Relaxed structures from a DFT study of the reaction Sn-O-H* + LaCp3 → Sn-O-La(C5H5)2* + CpH (next cycle's ligand exchange; following O-H* + SnCl4 → O-SnCl3* + HCl and then O-SnCl3* + H2O → O-SnCl2(OH)* + HCl and then O-SnCl2(OH)* + H2O → O-SnCl(OH)2* + HCl and then O-SnCl(OH)2* + H2O → O-Sn(OH)3* + HCl; the grafted Sn is bonded to one O and one OH of the surface) on α-cristobalite SiO2(101) with 4.9 single silanols per nm²

They can include metastable forms, forms that only their symmetry keeps from distorting, and reference structures, such as a clean host or a free molecule. Many lattices were held, and may come from another functional. Learned potentials proposed many of the starting structures, and made any amorphous part.

A slab (18 H, 67 O, 32 Si and 1 Sn atoms), relaxed in r2SCAN+rVV10 with the first 40 atoms held:
118
Lattice="12.8567 0 0 -2.0524 12.6918 0 0 0 27.5" pbc="T T F"
H 7.08 2.814 6
H 3.353 5.987 6
H -0.375 9.16 6
H 8.755 12.333 6
H 1.73 0.184 6.474
H 10.859 3.357 6.474
H 7.132 6.53 6.474
H 3.405 9.703 6.474
O 5.86 1.102 7.332
O 2.133 4.275 7.332
O 11.262 7.448 7.332
O 7.535 10.621 7.332
Si 6.589 2.542 7.355
Si 2.862 5.715 7.355
Si -0.866 8.888 7.355
Si 8.264 12.061 7.355
Si 2.254 0.294 7.843
O 9.266 0.518 7.774
Si 11.383 3.467 7.843
O 5.539 3.691 7.774
Si 7.656 6.64 7.843
O 1.812 6.864 7.774
Si 3.929 9.813 7.843
O 10.942 10.037 7.774
O 0 2.816 7.898
O 9.129 5.989 7.898
O 5.402 9.162 7.898
O 1.675 12.335 7.898
Si 5.232 0.017 8.345
O 2.383 1.84 8.29
Si 1.505 3.19 8.345
O 11.512 5.013 8.29
Si 10.634 6.363 8.345
O 7.785 8.186 8.29
Si 6.907 9.536 8.345
O 4.058 11.358 8.29
O 7.806 2.577 8.414
O 4.078 5.75 8.414
O 0.351 8.923 8.414
O 9.48 12.096 8.414
Si 9.109 1.721 8.849
O 10.409 2.677 8.867
Si 5.377 4.892 8.854
O 6.68 5.848 8.866
Si 1.649 8.064 8.851
O 2.953 9.021 8.868
Si 10.781 11.237 8.851
O -0.773 12.194 8.866
O 5.244 0.654 9.832
O 1.541 3.843 9.818
O 10.637 7.007 9.826
O 6.923 10.164 9.833
O 8.943 1.13 10.348
O 5.182 4.31 10.348
O 1.441 7.478 10.341
O 10.586 10.654 10.342
O 0.114 2.163 11.227
Si 4.586 0.414 11.283
Si 0.883 3.589 11.263
O 9.213 5.364 11.287
Si 10.001 6.78 11.291
O 5.495 8.5 11.29
Si 6.299 9.899 11.292
O 1.796 11.669 11.28
O -0.146 4.784 11.604
O 8.994 7.991 11.649
O 5.273 11.113 11.647
O 3.579 1.61 11.66
Si 9.465 1.369 11.864
Si 5.691 4.509 11.874
Si 1.956 7.658 11.865
Si -1.74 10.859 11.86
O -0.277 10.207 12.048
O 10.924 0.743 12.128
O 7.158 3.866 12.075
O 3.423 7.016 12.052
O 9.561 2.931 12.227
O -1.593 12.428 12.218
O 5.824 6.072 12.257
O 2.111 9.222 12.253
O 5.787 0.447 12.387
Si 12.481 1.108 12.363
O 2.043 3.612 12.387
Si 8.686 4.286 12.38
O 11.188 6.79 12.387
Si 4.951 7.423 12.388
O 7.459 9.956 12.411
Si 1.256 10.591 12.376
Si 5.077 12.315 12.691
O 8.406 0.586 12.825
Si 3.359 2.763 12.792
O 4.656 3.731 12.843
Si -0.366 5.908 12.755
O 0.919 6.891 12.84
Si 8.804 9.123 12.801
O 10.07 10.124 12.843
O -0.14 1.769 13.832
O 1.438 11.222 13.841
O 8.8 4.883 13.881
O 5.195 8.014 13.872
H 0.77 1.734 14.167
O 3.003 2.127 14.234
H 9.682 5.092 14.214
O -0.709 5.196 14.176
O 4.747 11.665 14.198
H -0.364 4.309 14.329
O 8.647 8.496 14.281
H 7.861 7.963 14.444
H 4.537 8.543 14.368
H 5.284 10.91 14.482
H 3.678 1.6 14.717
H 5.755 0.963 15.28
Sn 2.682 11.348 15.332
O 4.895 0.622 15.548
O 3.73 9.66 15.479
H 3.436 9.2 16.276
O 1.712 10.97 16.993
H 1.375 11.77 17.41

A slab (10 C, 27 H, 1 La, 67 O, 32 Si and 1 Sn atoms), relaxed in r2SCAN+rVV10 with the first 40 atoms held:
138
Lattice="12.8567 0 0 -2.0524 12.6918 0 0 0 27.5" pbc="T T F"
H 7.08 2.814 6
H 3.353 5.987 6
H -0.375 9.16 6
H 8.755 12.333 6
H 1.73 0.184 6.474
H 10.859 3.357 6.474
H 7.132 6.53 6.474
H 3.405 9.703 6.474
O 5.86 1.102 7.332
O 2.133 4.275 7.332
O 11.262 7.448 7.332
O 7.535 10.621 7.332
Si 6.589 2.542 7.355
Si 2.862 5.715 7.355
Si -0.866 8.888 7.355
Si 8.264 12.061 7.355
Si 2.254 0.294 7.843
O 9.266 0.518 7.774
Si 11.383 3.467 7.843
O 5.539 3.691 7.774
Si 7.656 6.64 7.843
O 1.812 6.864 7.774
Si 3.929 9.813 7.843
O 10.942 10.037 7.774
O 0 2.816 7.898
O 9.129 5.989 7.898
O 5.402 9.162 7.898
O 1.675 12.335 7.898
Si 5.232 0.017 8.345
O 2.383 1.84 8.29
Si 1.505 3.19 8.345
O 11.512 5.013 8.29
Si 10.634 6.363 8.345
O 7.785 8.186 8.29
Si 6.907 9.536 8.345
O 4.058 11.358 8.29
O 7.806 2.577 8.414
O 4.078 5.75 8.414
O 0.351 8.923 8.414
O 9.48 12.096 8.414
Si 9.109 1.723 8.849
Si 1.646 8.063 8.85
O 10.41 2.677 8.866
Si 5.378 4.894 8.855
O 6.683 5.848 8.863
O 2.95 9.019 8.866
Si 10.78 11.235 8.857
O -0.775 12.193 8.867
O 5.219 0.64 9.832
O 1.532 3.82 9.83
O 10.683 7.023 9.812
O 6.93 10.186 9.829
O 1.401 7.467 10.328
O 8.935 1.164 10.359
O 5.203 4.325 10.355
O 10.588 10.652 10.355
O 9.237 5.317 11.176
Si 10.012 6.738 11.24
O 5.454 8.504 11.167
Si 4.544 0.413 11.278
O 0.127 2.12 11.252
Si 0.883 3.556 11.279
Si 6.245 9.904 11.264
O 1.722 11.682 11.307
O 3.565 1.643 11.626
O -0.168 4.742 11.612
O 8.962 7.921 11.576
O 5.258 11.137 11.638
Si 1.939 7.643 11.844
Si 9.435 1.385 11.883
Si 5.673 4.568 11.89
Si 11.077 10.821 11.894
O 3.406 7.003 11.989
O 10.893 0.761 12.148
O 7.154 3.956 12.137
O -0.314 10.194 12.127
O 2.074 9.207 12.231
O 9.531 2.944 12.287
Si 8.701 4.327 12.349
O 5.795 6.128 12.267
O -1.671 12.38 12.297
O 5.743 0.441 12.371
Si 12.454 1.094 12.398
O 2.03 3.602 12.417
O 11.161 6.76 12.376
Si 4.915 7.497 12.351
O 7.409 9.899 12.407
Si 1.236 10.58 12.41
Si -0.38 5.886 12.742
Si 8.739 9.035 12.72
Si 5.034 12.329 12.7
O 8.374 0.594 12.826
Si 3.368 2.765 12.794
O 4.638 3.768 12.838
O 0.902 6.866 12.825
O 10.009 10.027 12.835
O 5.064 8.251 13.736
O 8.95 5.087 13.78
O -0.172 1.775 13.859
O 1.489 11.168 13.88
H 9.854 5.023 14.127
H 8.62 7.285 14.12
O 8.428 8.239 14.136
H 0.724 1.706 14.222
O 3.061 2.086 14.224
O -0.76 5.194 14.169
O 4.716 11.693 14.194
H -0.356 4.341 14.37
H 3.748 1.537 14.669
H 3.841 9.104 14.669
H 5.481 11.5 14.776
H 7.402 12.1 14.934
H 6.638 5.378 14.968
Sn 2.734 11.261 15.388
O 4.896 0.543 15.598
O 3.719 9.538 15.55
H 4.155 6.025 15.747
La 6.251 8.701 15.7
H 9.296 10.404 15.736
C 7.333 11.453 15.803
C 6.371 5.902 15.876
C 8.362 10.59 16.25
C 5.066 6.231 16.294
H 4.621 0.742 16.504
H 8.355 6.25 16.84
C 6.311 11.45 16.792
H 5.439 12.095 16.815
C 7.278 6.37 16.859
O 1.799 11.083 17.108
H 1.858 10.183 17.447
C 5.161 6.906 17.533
C 7.983 10.063 17.499
C 6.708 10.575 17.827
C 6.528 6.983 17.887
H 4.33 7.284 18.116
H 8.568 9.38 18.102
H 6.15 10.374 18.733
H 6.925 7.427 18.79

A slab (10 C, 27 H, 1 La, 67 O, 32 Si and 1 Sn atoms), relaxed in r2SCAN+rVV10 with the first 40 atoms held:
138
Lattice="12.8567 0 0 -2.0524 12.6918 0 0 0 27.5" pbc="T T F"
H 7.08 2.814 6
H 3.353 5.987 6
H -0.375 9.16 6
H 8.755 12.333 6
H 1.73 0.184 6.474
H 10.859 3.357 6.474
H 7.132 6.53 6.474
H 3.405 9.703 6.474
O 5.86 1.102 7.332
O 2.133 4.275 7.332
O 11.262 7.448 7.332
O 7.535 10.621 7.332
Si 6.589 2.542 7.355
Si 2.862 5.715 7.355
Si -0.866 8.888 7.355
Si 8.264 12.061 7.355
Si 2.254 0.294 7.843
O 9.266 0.518 7.774
Si 11.383 3.467 7.843
O 5.539 3.691 7.774
Si 7.656 6.64 7.843
O 1.812 6.864 7.774
Si 3.929 9.813 7.843
O 10.942 10.037 7.774
O 0 2.816 7.898
O 9.129 5.989 7.898
O 5.402 9.162 7.898
O 1.675 12.335 7.898
Si 5.232 0.017 8.345
O 2.383 1.84 8.29
Si 1.505 3.19 8.345
O 11.512 5.013 8.29
Si 10.634 6.363 8.345
O 7.785 8.186 8.29
Si 6.907 9.536 8.345
O 4.058 11.358 8.29
O 7.806 2.577 8.414
O 4.078 5.75 8.414
O 0.351 8.923 8.414
O 9.48 12.096 8.414
Si 9.108 1.722 8.85
O 10.411 2.675 8.866
Si 5.379 4.896 8.857
O 6.685 5.846 8.863
Si 1.646 8.064 8.851
O 2.951 9.019 8.867
Si 10.778 11.236 8.853
O -0.774 12.19 8.869
O 5.23 0.64 9.831
O 1.54 3.804 9.84
O 10.691 7.02 9.812
O 6.928 10.177 9.832
O 1.404 7.477 10.335
O 10.557 10.652 10.345
O 8.929 1.159 10.355
O 5.202 4.342 10.364
O 9.268 5.286 11.168
Si 10.026 6.715 11.239
O 5.484 8.465 11.173
Si 4.585 0.391 11.286
O 0.146 2.089 11.257
Si 0.9 3.525 11.291
Si 6.257 9.875 11.271
O 1.762 11.657 11.298
O 3.583 1.601 11.646
O -0.147 4.708 11.637
O 8.967 7.887 11.579
O 5.25 11.085 11.655
Si 9.431 1.361 11.881
Si 5.685 4.567 11.898
Si 1.944 7.632 11.853
Si 11.07 10.801 11.873
O 3.412 6.999 11.991
O -0.314 10.168 12.04
O 10.895 0.734 12.117
O 7.167 3.955 12.124
O 9.535 2.917 12.297
Si 8.718 4.308 12.346
O 5.79 6.117 12.319
O 2.069 9.192 12.272
O -1.666 12.352 12.307
O 5.787 0.432 12.368
Si 12.449 1.064 12.391
O 2.044 3.552 12.437
O 11.18 6.742 12.37
Si 4.917 7.495 12.376
O 7.432 9.879 12.401
Si 1.219 10.564 12.373
Si 8.753 9.008 12.718
Si 5.055 12.271 12.727
O 8.382 0.566 12.823
Si 3.397 2.735 12.796
O 4.661 3.74 12.84
Si -0.37 5.865 12.751
O 0.915 6.842 12.829
O 10.031 9.992 12.828
O 5.038 8.281 13.744
O 8.961 5.077 13.771
O -0.202 1.741 13.86
O 1.379 11.185 13.853
H 9.861 5.014 14.129
H 8.604 7.266 14.133
O 8.444 8.226 14.137
H 0.687 1.673 14.233
O 3.12 2.058 14.247
O -0.761 5.188 14.182
O 4.805 11.581 14.192
H -0.36 4.339 14.4
H 3.818 1.531 14.662
H 3.868 8.993 14.698
H 6.672 5.478 14.917
H 4.789 12.223 14.922
H 7.436 12.036 14.962
Sn 2.443 10.916 15.464
O 3.633 9.378 15.593
H 4.198 6.13 15.725
La 6.314 8.817 15.688
H 9.419 10.378 15.663
O 5.141 0.07 15.839
C 6.415 5.996 15.832
C 7.471 11.436 15.863
C 8.52 10.567 16.236
C 5.116 6.325 16.264
H 4.922 0.319 16.747
H 8.409 6.336 16.781
C 7.333 6.458 16.808
H 0.333 10.989 16.775
O 1.201 10.604 16.94
C 6.497 11.397 16.889
H 5.589 11.988 16.942
C 5.224 6.994 17.505
C 8.197 9.992 17.484
C 6.593 7.063 17.848
C 6.947 10.505 17.89
H 8.805 9.284 18.033
H 4.399 7.375 18.094
H 7.001 7.502 18.748
H 6.431 10.275 18.814

A slab (10 C, 27 H, 1 La, 67 O, 32 Si and 1 Sn atoms), relaxed in r2SCAN+rVV10 with the first 40 atoms held:
138
Lattice="12.8567 0 0 -2.0524 12.6918 0 0 0 27.5" pbc="T T F"
H 7.08 2.814 6
H 3.353 5.987 6
H -0.375 9.16 6
H 8.755 12.333 6
H 1.73 0.184 6.474
H 10.859 3.357 6.474
H 7.132 6.53 6.474
H 3.405 9.703 6.474
O 5.86 1.102 7.332
O 2.133 4.275 7.332
O 11.262 7.448 7.332
O 7.535 10.621 7.332
Si 6.589 2.542 7.355
Si 2.862 5.715 7.355
Si -0.866 8.888 7.355
Si 8.264 12.061 7.355
Si 2.254 0.294 7.843
O 9.266 0.518 7.774
Si 11.383 3.467 7.843
O 5.539 3.691 7.774
Si 7.656 6.64 7.843
O 1.812 6.864 7.774
Si 3.929 9.813 7.843
O 10.942 10.037 7.774
O 0 2.816 7.898
O 9.129 5.989 7.898
O 5.402 9.162 7.898
O 1.675 12.335 7.898
Si 5.232 0.017 8.345
O 2.383 1.84 8.29
Si 1.505 3.19 8.345
O 11.512 5.013 8.29
Si 10.634 6.363 8.345
O 7.785 8.186 8.29
Si 6.907 9.536 8.345
O 4.058 11.358 8.29
O 7.806 2.577 8.414
O 4.078 5.75 8.414
O 0.351 8.923 8.414
O 9.48 12.096 8.414
Si 5.374 4.894 8.85
Si 1.648 8.063 8.848
Si 9.108 1.724 8.851
O 10.41 2.676 8.867
O 6.684 5.841 8.865
O 2.951 9.021 8.865
Si 10.781 11.236 8.858
O -0.774 12.193 8.867
O 5.23 0.644 9.83
O 1.534 3.824 9.828
O 10.693 6.989 9.829
O 6.939 10.184 9.829
O 5.148 4.314 10.336
O 1.419 7.464 10.323
O 8.93 1.177 10.365
O 10.598 10.659 10.361
O 0.139 2.117 11.242
O 9.252 5.316 11.247
O 5.509 8.467 11.172
Si 4.56 0.402 11.275
Si 0.895 3.555 11.282
Si 10.061 6.719 11.28
Si 6.273 9.882 11.269
O 1.742 11.67 11.291
O 3.575 1.62 11.636
O -0.152 4.734 11.634
O 9.022 7.918 11.601
O 5.265 11.096 11.652
Si 1.972 7.642 11.834
Si 9.434 1.376 11.891
Si 5.662 4.522 11.855
Si 11.101 10.832 11.896
O 7.134 3.86 12.009
O 3.439 6.997 11.97
O 10.9 0.761 12.129
O -0.291 10.199 12.12
O 2.113 9.209 12.212
O 9.504 2.924 12.35
Si 8.648 4.295 12.343
O 5.819 6.076 12.255
Si 4.954 7.457 12.346
O -1.654 12.391 12.303
O 5.762 0.421 12.366
Si 12.459 1.1 12.389
O 2.048 3.585 12.411
O 11.206 6.727 12.416
O 7.442 9.891 12.406
Si 1.263 10.573 12.398
Si 8.779 9.041 12.729
Si 5.044 12.299 12.7
O 8.389 0.556 12.828
Si 3.375 2.743 12.801
O 4.654 3.736 12.843
Si -0.317 5.87 12.789
O 0.938 6.889 12.82
O 10.038 10.045 12.847
O 5.111 8.196 13.74
O -0.2 1.797 13.848
O 8.785 5.102 13.761
O 1.522 11.158 13.869
H 8.699 7.313 14.147
H 0.694 1.767 14.219
O 3.067 2.068 14.232
O -0.484 5.194 14.247
O 8.465 8.257 14.151
O 4.723 11.677 14.201
H -0.525 4.232 14.289
H 8.533 4.65 14.573
H 3.748 1.513 14.675
H 3.865 9.067 14.667
H 6.402 5.433 14.799
H 5.492 11.489 14.781
H 7.329 12.141 14.972
Sn 2.757 11.229 15.383
O 3.758 9.509 15.544
O 4.906 0.509 15.622
La 6.292 8.687 15.69
H 9.292 10.496 15.693
C 6.328 5.886 15.779
C 7.295 11.47 15.824
H 4.129 6.084 16.016
C 8.363 10.635 16.23
C 5.122 6.238 16.416
H 8.461 6.158 16.427
H 4.603 0.693 16.522
C 7.401 6.286 16.617
C 6.295 11.409 16.833
H 5.396 12.016 16.884
O 1.82 11.021 17.099
H 1.886 10.116 17.422
C 8.03 10.069 17.475
C 5.443 6.859 17.645
C 6.849 6.878 17.775
C 6.744 10.528 17.841
H 8.655 9.4 18.052
H 4.733 7.236 18.372
H 7.404 7.267 18.617
H 6.214 10.288 18.754

A slab (10 C, 27 H, 1 La, 67 O, 32 Si and 1 Sn atoms), relaxed in r2SCAN+rVV10 with the first 40 atoms held:
138
Lattice="12.8567 0 0 -2.0524 12.6918 0 0 0 27.5" pbc="T T F"
H 7.08 2.814 6
H 3.353 5.987 6
H -0.375 9.16 6
H 8.755 12.333 6
H 1.73 0.184 6.474
H 10.859 3.357 6.474
H 7.132 6.53 6.474
H 3.405 9.703 6.474
O 5.86 1.102 7.332
O 2.133 4.275 7.332
O 11.262 7.448 7.332
O 7.535 10.621 7.332
Si 6.589 2.542 7.355
Si 2.862 5.715 7.355
Si -0.866 8.888 7.355
Si 8.264 12.061 7.355
Si 2.254 0.294 7.843
O 9.266 0.518 7.774
Si 11.383 3.467 7.843
O 5.539 3.691 7.774
Si 7.656 6.64 7.843
O 1.812 6.864 7.774
Si 3.929 9.813 7.843
O 10.942 10.037 7.774
O 0 2.816 7.898
O 9.129 5.989 7.898
O 5.402 9.162 7.898
O 1.675 12.335 7.898
Si 5.232 0.017 8.345
O 2.383 1.84 8.29
Si 1.505 3.19 8.345
O 11.512 5.013 8.29
Si 10.634 6.363 8.345
O 7.785 8.186 8.29
Si 6.907 9.536 8.345
O 4.058 11.358 8.29
O 7.806 2.577 8.414
O 4.078 5.75 8.414
O 0.351 8.923 8.414
O 9.48 12.096 8.414
Si 9.103 1.723 8.838
Si 5.378 4.891 8.85
O 10.412 2.67 8.869
O 6.681 5.848 8.866
Si 1.65 8.065 8.851
O 2.955 9.017 8.868
Si 10.777 11.24 8.852
O -0.774 12.192 8.87
O 5.272 0.645 9.836
O 1.569 3.8 9.838
O 10.688 6.987 9.832
O 6.906 10.163 9.839
O 8.876 1.134 10.319
O 5.18 4.3 10.335
O 1.446 7.469 10.339
O 10.541 10.694 10.355
O 9.29 5.268 11.238
O 1.857 11.596 11.212
Si 4.651 0.341 11.298
O 0.191 2.084 11.277
Si 0.965 3.513 11.298
Si 10.054 6.692 11.283
O 5.549 8.456 11.296
Si 6.33 9.873 11.32
O -0.098 4.684 11.638
O 9.03 7.877 11.649
O 3.623 1.52 11.697
Si 9.456 1.319 11.81
Si 5.733 4.455 11.85
O 5.313 11.044 11.776
O 10.919 0.637 11.912
Si 1.997 7.638 11.853
O -0.258 10.162 11.908
Si -1.736 10.793 11.863
O 7.206 3.801 11.984
O 3.465 6.99 12.007
O 9.628 2.867 12.232
Si 12.428 1.02 12.317
Si 8.724 4.213 12.334
O 5.867 6.014 12.26
O 2.117 9.187 12.279
Si 1.259 10.564 12.319
O 5.825 0.343 12.419
O 2.109 3.517 12.432
O 11.226 6.662 12.403
Si 4.997 7.366 12.367
O 7.541 9.88 12.39
O -1.646 12.338 12.378
O 8.451 0.563 12.813
Si 3.444 2.673 12.834
O 4.721 3.67 12.824
Si -0.286 5.839 12.754
O 0.978 6.838 12.832
Si 8.844 9.01 12.796
O 10.144 9.97 12.849
Si 5.125 12.261 12.829
O 1.35 11.259 13.739
O 12.495 1.675 13.836
O 8.773 4.831 13.83
H -0.422 2.64 13.917
O 5.213 7.916 13.882
H 8.393 11.782 14.085
O -0.524 5.055 14.166
H 9.596 5.212 14.153
H 4.682 8.653 14.201
O 3.182 2.079 14.301
O 8.675 8.351 14.262
O 4.941 11.754 14.371
H 7.801 8.01 14.486
H 3.884 1.585 14.792
H 5.756 11.759 14.899
H -0.063 5.326 14.966
C 8.375 11.942 15.156
H 9.384 1.222 15.341
H 5.538 0.107 15.381
H 1.288 3.605 15.458
O 4.686 0.41 15.742
Sn 1.364 11.586 15.657
C 9.863 0.374 15.817
H 9.391 10.127 15.946
C 8.907 11.076 16.138
La 12.709 0.619 16.226
H 11.556 3.825 16.307
O -0.389 12.019 16.255
C 0.868 3.248 16.39
O 2.229 9.981 16.381
C -0.479 3.348 16.829
C 10.051 0.197 17.205
H 1.873 9.728 17.239
H 2.647 2.29 17.308
C 1.596 2.539 17.366
C 8.683 11.666 17.402
H 9.713 0.869 17.982
C 12.283 2.7 18.081
C 0.706 2.193 18.407
H 8.952 11.235 18.36
H 11.392 2.62 18.688
H 0.962 1.652 19.311

A slab (10 C, 27 H, 1 La, 67 O, 32 Si and 1 Sn atoms), relaxed in r2SCAN+rVV10 with the first 40 atoms held:
138
Lattice="12.8567 0 0 -2.0524 12.6918 0 0 0 27.5" pbc="T T F"
H 7.08 2.814 6
H 3.353 5.987 6
H -0.375 9.16 6
H 8.755 12.333 6
H 1.73 0.184 6.474
H 10.859 3.357 6.474
H 7.132 6.53 6.474
H 3.405 9.703 6.474
O 5.86 1.102 7.332
O 2.133 4.275 7.332
O 11.262 7.448 7.332
O 7.535 10.621 7.332
Si 6.589 2.542 7.355
Si 2.862 5.715 7.355
Si -0.866 8.888 7.355
Si 8.264 12.061 7.355
Si 2.254 0.294 7.843
O 9.266 0.518 7.774
Si 11.383 3.467 7.843
O 5.539 3.691 7.774
Si 7.656 6.64 7.843
O 1.812 6.864 7.774
Si 3.929 9.813 7.843
O 10.942 10.037 7.774
O 0 2.816 7.898
O 9.129 5.989 7.898
O 5.402 9.162 7.898
O 1.675 12.335 7.898
Si 5.232 0.017 8.345
O 2.383 1.84 8.29
Si 1.505 3.19 8.345
O 11.512 5.013 8.29
Si 10.634 6.363 8.345
O 7.785 8.186 8.29
Si 6.907 9.536 8.345
O 4.058 11.358 8.29
O 7.806 2.577 8.414
O 4.078 5.75 8.414
O 0.351 8.923 8.414
O 9.48 12.096 8.414
Si 9.107 1.719 8.848
Si 1.651 8.067 8.844
Si 10.78 11.236 8.849
O 10.408 2.675 8.867
Si 5.379 4.892 8.854
O 6.68 5.85 8.866
O 2.954 9.022 8.867
O -0.774 12.192 8.867
O 5.25 0.664 9.826
O 1.513 3.827 9.83
O 10.646 7.011 9.823
O 6.93 10.169 9.831
O 8.93 1.117 10.339
O 1.45 7.475 10.33
O 10.585 10.633 10.334
O 5.2 4.314 10.352
Si 4.612 0.408 11.283
O 0.161 2.133 11.3
Si 0.906 3.57 11.304
O 9.275 5.325 11.281
Si 10.04 6.751 11.294
O 5.555 8.481 11.304
Si 6.331 9.896 11.298
O 1.831 11.656 11.26
O 3.598 1.59 11.68
O -0.139 4.743 11.683
O 9.008 7.939 11.675
O 5.292 11.085 11.675
Si 9.487 1.326 11.847
Si 2.001 7.653 11.837
Si -1.707 10.825 11.839
Si 5.732 4.494 11.874
O 3.468 7.007 12.004
O -0.24 10.169 12.002
O 10.94 0.666 12.053
O 7.204 3.857 12.057
O 9.605 2.886 12.219
O 2.157 9.213 12.242
O -1.567 12.384 12.214
O 5.863 6.054 12.278
Si 1.288 10.577 12.349
O 5.821 0.443 12.373
Si 12.479 1.05 12.38
O 2.099 3.611 12.391
Si 8.74 4.244 12.369
O 11.238 6.784 12.374
Si 4.987 7.405 12.385
O 7.516 9.957 12.394
Si 5.096 12.298 12.711
O 8.438 0.557 12.826
Si 3.401 2.75 12.81
O 4.71 3.705 12.845
Si -0.315 5.913 12.79
O 0.978 6.887 12.819
Si 8.837 9.1 12.794
O 10.133 10.064 12.846
O 1.433 11.204 13.817
O 12.586 1.612 13.893
O 8.87 4.842 13.872
O 5.192 7.983 13.884
H 0.596 1.898 14.209
H 9.765 4.938 14.223
O -0.571 5.207 14.226
O 4.745 11.69 14.216
O 3.058 2.135 14.261
O 8.655 8.504 14.291
H 4.555 8.568 14.338
H 7.88 7.945 14.425
H -1.019 8.778 14.372
H 5.269 10.947 14.544
H 3.721 1.604 14.751
H -0.459 5.767 15.006
H 1.468 8.179 15.184
H 5.777 0.83 15.277
C -0.752 8.26 15.287
Sn 2.57 11.323 15.401
O 3.766 9.716 15.527
O 4.915 0.572 15.623
C 0.555 7.946 15.717
C 11.192 7.734 16.238
H 10.114 7.796 16.164
H 3.459 9.191 16.277
C 0.459 7.248 16.945
O 1.388 10.927 16.87
C -0.918 7.107 17.259
H 1.285 6.848 17.52
La -0.364 9.866 17.567
H 11.534 6.604 18.127
H 10.338 11.531 19.73
C -1.655 10.892 19.878
H 0.04 12.345 19.888
H 10.297 8.86 20.042
C 11.178 9.49 20.05
C -0.312 11.325 19.977
C -0.349 9.054 20.245
C 0.495 10.19 20.205
H 1.571 10.191 20.327
H -0.035 8.033 20.425
